Simulation summary

DFT (PBEsol) run on C40 TaSi2 (P6_222) finished: lattice constant a = 4.765 Å, lattice constant c = 6.555 Å, density = 9.165 g/cm³, mean distance to the nearest neighbour = 2.566 Å, mean distance from Si to its 14 nearest neighbours = 2.839 Å [expt.: a = 4.78, c = 6.56 Å (C40), density 9.2 g/cm³]
LAK run on SrLaGaO4 (strontium lanthanum gallium oxide) (I4mm) finished: computed smallest direct gap = 4.151 eV
DFT (r2SCAN) run on In4GaP3As2 (P1) finished: computed band gap = 0.48 eV
SevenNet-l3i5 (machine-learned potential) run on PtS (P42/mmc), N substituting for S, under -1% of biaxial strain in the (001) plane, 1 in 16 finished: substitution energy = 3.26 eV
DFT (PBE) run on Sc4InGa intermetallic (P-6m2), (11-20) facet, 7.4 Å thick film finished: density of states within about 0.2 eV of the Fermi level = 1.355 states/eV per atom
optB88-vdW run on TiSnSe4 (titanium tin selenide) (P3m1), As_Se center (site 3 of 4), 1 in every 16 substituted (remark: doubtful) finished: substitution energy = 1.52 eV
optB88-vdW run on TaNb3AsP3 (Cm), (010) surface, 6.7 Å film finished: density of states within about 0.2 eV of the Fermi level = 0.612 states/eV per atom
DFT (r2SCAN) run on ZrMoN2 (zirconium molybdenum nitride) (P-6m2), (11-20) facet, 8.9 Å thick film finished: density of states within about 0.2 eV of the Fermi level = 0.634 states/eV per atom
DFT (PBEsol) run on Cs3RbO4 (cesium rubidium oxide) (C2) finished: mean electronic relative permittivity = 3.172, long-wavelength refractive index (mean over directions) = 1.781
DFT-LDA run on In2GaSe3 (indium gallium selenide), two-dimensional structure (remark: doubtful: it includes the strain energy of another functional's geometry) finished: formation energy = -0.43 eV/atom
DFT (PBEsol) run on Mg2Cd2CaZnO6 (Cm) finished: shear modulus (Hill average) = 27.42 GPa, Young's modulus (Hill average) = 75.83 GPa, highest zone-centre vibration of the computed cell = 576.3 cm⁻¹, Poisson's ratio (Hill average) = 0.383, longitudinal speed of sound in a polycrystal = 5.544 km/s, transverse speed of sound in a polycrystal = 2.417 km/s
DFT-LDA run on Ga2Al3 intermetallic (Immm), H_i× center, simulation box of 35 atoms finished: density of states within about 0.4 eV of the Fermi level = 0.370 states/eV per atom
DFT (PBE) run on δ-WN(11-20) slab, 5.7 Å thick film finished: density of states within about 0.2 eV of the Fermi level = 0.310 states/eV per atom
DFT (r2SCAN) run on Ge3Si3N8 (Cc), Al substituting for Ge (site 1 of 3), 1 in 6 (remark: doubtful) finished: net spin moment of the cell = 0.500 μB, largest spin moment on one atom = 0.059 μB
hybrid DFT (HSE06) run on Mg2ZnPAs (P3m1), Zn_P× center, simulation box of 30 atoms (remark: doubtful: the moment doesn't fit the electron count, so bands are partly filled on this k-mesh) finished: computed gap between filled and empty levels = 0.000 eV, net spin moment of the cell = 1.499 μB, largest spin moment on one atom = 0.113 μB
DFT (PBEsol) run on HfSnO4 (hafnium tin oxide) (I4_1md), (1 1 0) facet, 9.6 Å thick film finished: surface energy = 1.37 J/m2
DFT (PBE) run on Y2TaNbO8 (yttrium tantalum niobium oxide) (P2), Va_O× center (site 3 of 4), relative to the pure elements, supercell of 24 atoms finished: formation energy = 6.44 eV
DFT (PBEsol) run on AgInS2 (silver indium sulfide) (P3m1), (11-20) facet, 4.1 Å thick film finished: computed band gap = 1.96 eV [expt.: bulk AgInS2 (chalcopyrite, I-42d): band gap 1.9 eV (direct, at unspecified low temperature, electroreflectance)]
r2SCAN+D3(BJ) run on Sn4SSe7 (Pm), Va_Sn× center (site 1 of 4), simulation box of 24 atoms finished: mean outward shift of the defect site's first shell of neighbours = -0.357 Å, largest shift of a host atom = 2.130 Å
DFT (PBE) run on LaYP2O8 (I-4m2) (remark: doubtful: it includes the strain energy of another functional's geometry) finished: energy of mixing from YPO4 and LaPO4 in the I41/amd structure = 21.57 meV/atom
DFT (PBEsol) run on Y2Mn2O7 (Fd-3m), neutral O vacancy (next to 4 Y), 44-atom cell, from the pure elements finished: formation energy = 6.32 eV
DFT (PBE) run on Sc3In2N5 (Immm), (010) surface, 6.9 Å film (remark: doubtful: it includes the strain energy of another functional's geometry) finished: surface energy = 0.83 J/m2
DFT (PBEsol) run on FeSb (iron antimonide) (Cmcm) finished: density of states within about 0.4 eV of the Fermi level = 0.836 states/eV per atom, largest spin moment on one atom = 1.433 μB
DFT (r2SCAN) run on PtPdSi2 (platinum palladium silicide) (P2_1/m), Ge_Si center (site 1 of 2), dopant: Ge, 12.5% finished: lattice constant a = 5.621 Å, lattice constant b = 3.566 Å, lattice constant c = 6.040 Å, mean distance from the doped site to its 8 nearest neighbours = 2.657 Å, change in volume per atom = 1.177 %
DFT-LDA run on MgCdTe2 (magnesium cadmium telluride) (I-42d), (1 1 0) facet, 6.9 Å thick film finished: computed smallest direct gap = 1.902 eV
DFT (r2SCAN) run on HfPtGe2 (hafnium platinum germanide) (Pmn2_1), (0 1 0) facet, 11.5 Å thick film finished: density of states within about 0.2 eV of the Fermi level = 0.499 states/eV per atom
DFT (r2SCAN) run on GeSi15 (Cm), Al_Si center (site 3 of 15), 1 in every 45 substituted finished: computed widest gap near the Fermi level = 0.432 eV, computed gap between filled and empty levels = 0.000 eV
DFT (PBEsol) run on Ga6P5As (P3m1), neutral P vacancy (site 2 of 5), 36-atom cell (remark: doubtful) finished: net spin moment of the cell = 0.003 μB, largest spin moment on one atom = 0.000 μB
PET-MAD-S 1.6 (machine-learned potential) run on WMoN2 (P63/mmc) finished: shear modulus (Hill average) = 162.6 GPa, Young's modulus (Hill average) = 414.4 GPa, elastic constant C11 = 495.4 GPa, elastic constant C12 = 200.6 GPa, elastic constant C13 = 188.0 GPa, elastic constant C33 = 618.6 GPa
DFT (r2SCAN) run on NiPdPt4Ge3 (nickel palladium platinum germanide) (Pm) finished: density of states within about 0.4 eV of the Fermi level = 0.264 states/eV per atom
DFT (PBE) run on CuPt-ordered InGaP2(11-20) slab (R3m), 4.1 Å thick film finished: electron affinity = 3.62 eV
DFT (PBEsol) run on Ba2TiPbO6 (barium titanium lead oxide) (Fm-3m), N_O center, dopant: N, 4.17% finished: net spin moment of the cell = 1 μB, largest spin moment on one atom = 0.472 μB